Calculated properties

According to transition-state theory on rev-vdW-DF2//r²SCAN+rVV10 (no better than guessing on published processes), the initial uptake of bis(acetylacetonato)dioxomolybdenum with no inhibitor on clean Mo(110) surface versus an a-TiO2 surface with 4.1 OH groups per nm² (precursor pressure at the surface 10 Pa) (remark: this method missed its lab check on sticking probabilities; first steps on ideal surfaces, not a film's selectivity; one patch of a glass that a learned potential made; this approach missed its lab check on selectivity; uptake on Mo(110) may be too high) has a log10 of the relative uptake rate on Mo(110) versus TiO2 at 150 °C of 0.6, a log10 of the relative uptake rate on Mo(110) versus TiO2 at 250 °C of 1.9 and a log10 of the relative uptake rate on Mo(110) versus TiO2 at 350 °C of 2.8.